With r2SCAN with half a core hole, we obtain for an O atom (neighbours Zn at 1.95 Å (which has 3 O), Zn at 1.95 Å (4 O), In at 2.08 Å (5 O); 3.38 Å from the defect) at an O vacancy (charge 0; the missing O was bonded to 1 In, 1 Ga and 2 Zn; nearest metals In at 1.9 Å, Zn at 2.0 Å, Zn at 2.2 Å, Ga at 2.3 Å and Zn at 3.6 Å) in low-density amorphous structure of InGaZnO$_4$ at 5.53 grams per cubic centimetre (1 eV broadening applied, energy calibrant: measured ZnO peak) (remark: not checked against measurements; a learned potential made the glass) a peak cross-section of the O K-edge absorption (1st of 2 peaks) of 1.09 Mb and a peak cross-section of the O K-edge absorption (2nd of 2 peaks) of 0.43 Mb.